First-principles data

We ran BEEF-vdW on Ti2HgI2Br2 in C2/m (remark: doubtful: it relaxed to a cell whose proportions differ from the given one's by over 8%) and found that its bulk modulus B0 is 10 GPa. We ran PBEsol on In₄SnO₈ in C2/m, monoclinic and found that its bulk modulus B0 is 61 GPa. We ran rVV10 on WVS₃Te in P3m1, trigonal and found that its bulk modulus B0 is 51 GPa. We ran PET-OMAD-S (machine-learned potential) on RhSn in P6₃/mmc, hexagonal and found that its bulk modulus B0 is 140 GPa. We ran SevenNet-0+D3(BJ) (machine-learned potential) on Sb₂S₂Se in R3̄m, rhombohedral and found that its bulk modulus B0 is 26 GPa. When BaCa₃Pd in Pm3̄m, cubic is calculated with PBEsol, the bulk modulus B0 is 25 GPa. When Rb₂PdF₅ in P4/mmm, tetragonal is calculated with PBEsol, the bulk modulus B0 is 23 GPa. We ran PBEsol on Cs₂Rb₂IBr₃ in Cm, monoclinic and found that its bulk modulus B0 is 12 GPa.